DFT results

Within GGA-PBE, Pb2CaTa3O9 [P4/mmm] (remark: doubtful: it includes the strain energy of another functional's geometry) is found to have a ΔEf of -2.4 eV/atom. Within GGA-PBE, Au4Li [R-3m] is found to have a ΔEf of -0.2 eV/atom. Within revPBE, Mo3W5N8 [P-3m1] (remark: doubtful: it includes the strain energy of another functional's geometry) is found to have a ΔEf of -0.1 eV/atom. Within PW91, Sn3Si4C5Ge2 [Cm] (remark: doubtful: it includes the strain energy of another functional's geometry) is found to have a ΔEf of 0.4 eV/atom.